Simulation summary

CoPtAgCu (space group Pmm2)
functional: PBEsol+DMFT
largest lasting moment of a d shell in the paramagnet: 1.561 μB
largest instantaneous moment of a d shell: 1.851 μB
mass enhancement of the quasiparticles: 4.756